Calculated properties

r2SCAN meta-GGA predicts that hexagonal Zr5TiZn3 (#193) has a shortest Zr–Zn distance of 2.74 Å, a nearest-neighbour Ti–Ti distance of 2.96 Å and a nearest-neighbour Zr–Zr distance of 2.96 Å.
r2SCAN meta-GGA gives cubic TiCu4Sn (#216) a nearest-neighbour Cu–Cu distance of 2.45 Å, a shortest Cu–Sn distance of 2.88 Å and a shortest Ti–Cu distance of 2.88 Å.
r2SCAN meta-GGA predicts that orthorhombic Cu9Ag (#65) has a nearest-neighbour Cu–Cu distance of 2.51 Å and a shortest Cu–Ag distance of 2.58 Å.
r2SCAN meta-GGA predicts that tetragonal Ce4ThO10 (#87) has a shortest Ce–O distance of 2.36 Å and a shortest Th–O distance of 2.40 Å.
r2SCAN meta-GGA gives tetragonal BaCuTeF (#129) a shortest Ba–F distance of 2.66 Å and a shortest Cu–Te distance of 2.67 Å.
r²SCAN+rVV10 gives orthorhombic KYBeTe3 (#63) a shortest Be–Te distance of 2.47 Å, a shortest Y–Te distance of 3.04 Å and a shortest K–Te distance of 3.51 Å.
r2SCAN meta-GGA predicts that monoclinic Sr3Ca7Zn4 (#12) has a shortest Ca–Zn distance of 3.06 Å and a shortest Sr–Zn distance of 3.28 Å.
r2SCAN meta-GGA gives trigonal MgHf (#164) a nearest-neighbour Hf–Hf distance of 3.03 Å and a nearest-neighbour Mg–Mg distance of 3.19 Å.
r²SCAN+rVV10 gives monoclinic Cs2Cr2USe6 (#12) a shortest Cr–Se distance of 2.58 Å, a shortest U–Se distance of 2.80 Å and a shortest Cs–Se distance of 3.50 Å.
r2SCAN meta-GGA gives monoclinic Cu2ZnB2O6 (#14) a shortest B–O distance of 1.33 Å, a shortest Cu–O distance of 1.87 Å and a shortest Zn–O distance of 2.03 Å.
r2SCAN meta-GGA predicts that La2PdN2 (I4/mmm) has a shortest Pd–N distance of 2.13 Å and a shortest La–N distance of 2.37 Å.
r²SCAN+rVV10 gives monoclinic K3AcNp2Se6 (#12) a shortest Np–Se distance of 2.95 Å, a shortest Ac–Se distance of 3.09 Å and a shortest K–Se distance of 3.26 Å.
r2SCAN meta-GGA predicts that LaIrAl4 (Cmcm) has a shortest Ir–Al distance of 2.41 Å, a nearest-neighbour Al–Al distance of 2.64 Å and a shortest La–Al distance of 3.12 Å.
r2SCAN meta-GGA gives tetragonal La4Sn2C (#139) a shortest La–C distance of 2.56 Å and a shortest La–Sn distance of 3.34 Å.
r²SCAN+rVV10 predicts that triclinic C8H12CuN6O6 (#2) has a shortest O–H distance of 0.97 Å, a shortest N–H distance of 1.02 Å, a shortest C–H distance of 1.08 Å, a shortest C–N distance of 1.16 Å, a shortest O–N distance of 1.26 Å and a shortest C–O distance of 1.32 Å.
r2SCAN meta-GGA predicts that orthorhombic YNiAl2 (#65) has a shortest Ni–Al distance of 2.36 Å and a shortest Y–Al distance of 3.12 Å.